First-principles data

formula	symmetry	case	functional	remark	result
Al₃Te₂Se₂	C2/m	+0.75% (100) biaxial strain	PBEsol+D4	-	density of electronic states g(E) within roughly 0.2 eV on either side of the Fermi level 0.215 states/eV per atom; strain energy per atom 0.900 meV/atom; mean in-plane stress σ_∥ (positive = tensile) 0.837 GPa
Sc₂PdCu	P4/mmm	-	DFT-r2SCAN	-	density of electronic states g(E) within roughly 0.2 eV on either side of the Fermi level 0.646 states/eV per atom; mean carrier speed at the Fermi energy 5.419 10⁵ m/s; VRH shear modulus G 41.24 GPa; isotropic Young's modulus in the Voigt–Reuss–Hill (VRH) scheme 109.5 GPa; elastic stiffness constant C11 150.9 GPa; elastic stiffness constant C12 83.30 GPa
Hf₂Fe₇	C2/m	-	DFT-r2SCAN	-	density of electronic states g(E) within roughly 0.2 eV on either side of the Fermi level 0.547 states/eV per atom; spin polarisation of the electronic states near the Fermi level -15.61 %; maximum site-projected spin moment 2.644 Bohr magnetons
Ca2IrInO6	C2/m	-	vdW-DF-C09	-	density of electronic states g(E) within roughly 0.2 eV on either side of the Fermi level 0.515 states/eV per atom; spin polarisation of the electronic states near the Fermi level -58.10 %; maximum site-projected spin moment 0.986 Bohr magnetons
ε-titanium(II) oxide	-	-1.5% (0001) biaxial strain	DFT-r2SCAN	-	density of electronic states g(E) within roughly 0.2 eV on either side of the Fermi level 0.096 states/eV per atom; mean in-plane stress σ_∥ (positive = tensile) -7.341 GPa
La₂PBr₂	P3̄m1	-	vdW-DF-C09	-	density of electronic states g(E) within roughly 0.2 eV on either side of the Fermi level 0.342 states/eV per atom
Ba₄Pt₂AuZn	P6̄m2	-	optB88-vdW	doubtful: the average over energy may be far from the value at the Fermi level itself, and can even change the other way	density of electronic states g(E) within roughly 0.2 eV on either side of the Fermi level 0.735 states/eV per atom
Sc5Ag4Zn	P4/mmm	-4.5% uniaxial strain along [110], other dimensions held	DFT-PBEsol	-	density of electronic states g(E) within roughly 0.2 eV on either side of the Fermi level 0.860 states/eV per atom; stress along the uniaxial loading direction (positive for tension) -7.472 GPa